compound & space group & theory & result \\
\hline
La2GaBi4 & P-4m2, #115 & r²SCAN+rVV10 & resistivity times mean free path along worst axis 230 ×10⁻¹⁶ Ω m² \\
ZrTaS4 & C2/m, #12 & r²SCAN+rVV10 & resistivity times mean free path along worst axis 207 ×10⁻¹⁶ Ω m² \\
La8As3NSe4 & R-3m & r²SCAN+rVV10 & resistivity times mean free path along worst axis 32.7 ×10⁻¹⁶ Ω m² \\
Y3PdN & Cmcm, #63 & r2SCAN & resistivity times mean free path along worst axis 70.4 ×10⁻¹⁶ Ω m²; spin polarisation of current 21 % \\
BaRh5Sb2 & Immm, #71 & r2SCAN & resistivity times mean free path along worst axis 19.8 ×10⁻¹⁶ Ω m² \\
TiFeCoZn & Pmmm, #47 & r2SCAN & resistivity times mean free path along worst axis 39.3 ×10⁻¹⁶ Ω m² \\
V5MoCr4 & P4/mmm, #123 & r2SCAN & resistivity times mean free path along worst axis 25.9 ×10⁻¹⁶ Ω m² \\
TaVRu & I4mm, #107 & r2SCAN & resistivity times mean free path along worst axis 19.1 ×10⁻¹⁶ Ω m² \\
Nb3CSb & Cmcm & r2SCAN & resistivity times mean free path along worst axis 23.0 ×10⁻¹⁶ Ω m² \\
NbMo2Ge6 & C222, #21 & r2SCAN & resistivity times mean free path along worst axis 26.8 ×10⁻¹⁶ Ω m² \\
La6Co2Ag & Immm, #71 & r2SCAN & resistivity times mean free path along worst axis 35.8 ×10⁻¹⁶ Ω m² \\
Ti2WAu & P4/mmm, #123 & r2SCAN & resistivity times mean free path along worst axis 12.3 ×10⁻¹⁶ Ω m² \\
PdPt5Zn6 & P2/m, #10 & r2SCAN & resistivity times mean free path along worst axis 16.5 ×10⁻¹⁶ Ω m² \\
OsO2 & P42/mnm, #136 & r2SCAN & resistivity times mean free path along worst axis 19.2 ×10⁻¹⁶ Ω m² \\
Ac2Ni2Br & R-3m, #166 & r²SCAN+rVV10 & resistivity times mean free path along worst axis 73.7 ×10⁻¹⁶ Ω m² \\
W3Mo & P4/mmm & r2SCAN & resistivity times mean free path along worst axis 8.32 ×10⁻¹⁶ Ω m² \\
Rb2AgCuCl6 & I4/mmm, #139 & r²SCAN+U+rVV10 & resistivity times mean free path along worst axis 97.0 ×10⁻¹⁶ Ω m² \\
Au3Ge2 & Cmcm, #63 & r2SCAN & resistivity times mean free path along worst axis 20.5 ×10⁻¹⁶ Ω m² \\
Ni5Cu3Zn3 & P1, #1 & r2SCAN & resistivity times mean free path along worst axis 13.3 ×10⁻¹⁶ Ω m² \\
Pd3Ag2Ga & Cmmm, #65 & r2SCAN & resistivity times mean free path along worst axis 19.1 ×10⁻¹⁶ Ω m² \\
Mn2FeIrP2 & Pmc21, #26 & r2SCAN & resistivity times mean free path along worst axis 211 ×10⁻¹⁶ Ω m² \\
Ca2PtGe & P21/m, #11 & r2SCAN & resistivity times mean free path along worst axis 142 ×10⁻¹⁶ Ω m² \\
CuPdTe2 & C2/m & r2SCAN & resistivity times mean free path along worst axis 25.1 ×10⁻¹⁶ Ω m² \\
Ba6Au3N2 & I4/mmm, #139 & r2SCAN & resistivity times mean free path along worst axis 58.1 ×10⁻¹⁶ Ω m² \\